DFT results

compound & space group & case & functional & result \\
\hline
Sc3VO4Br4 & Fmm2 & at 3 GPa & rVV10 & volume 19 A^3/atom \\
SrIrCoB2 & I-4m2 & - & PBEsol & E_f -0.4 eV per atom \\